With DFT-HSE06, we obtain for Mg2Hg2ZnCd3S8 [Pm] a mean atomic volume of 24.2 Å^3/atom.